Computed values

crystal; space group; method; remark; formation energy [eV/atom]
YNaPb2S4; #10; DFT-LDA; -; -1.2
Pt4PdNi; #65; SOGGA; doubtful: it includes the strain energy of another functional's geometry; 0.1
Na2BeGeAs2; #156; SCAN; -; -0.4
Ge2MoTe4; #12; MS2; doubtful: it includes the strain energy of another functional's geometry; 0.1
Rb3NbO4; #121; DFT (PBEsol); -; -2.2
MgInAsSe; #160; r2SCAN meta-GGA; -; -0.9
Sr2BiSbO2Te3; #8; HSE06 hybrid DFT; -; -1.4
InCuSc2O4; #187; DFT-LDA; -; -2.7
Zr2WNb2C5; #166; PET-OMAD-S (machine-learned potential); -; -0.6
Mo8Ni; #139; HSE06 hybrid DFT; -; 0.2
Ba6SnO8; #225; DFT (PBEsol); -; -2.5
bulk Janus 3R-MoSSe; -; optB88-vdW; -; -0.8
MoTlOF2; P4/mmm; r2SCAN meta-GGA; -; -1.8
Au5Si3; #123; r2SCAN meta-GGA; -; 0.3
CdAl4Sb4Te; #160; vdW-DF2; doubtful: it includes the strain energy of another functional's geometry; -0.3
SrBa3Ti4O12; Amm2; MACE-MPA-0+D3(BJ) (machine-learned potential); -; -3.3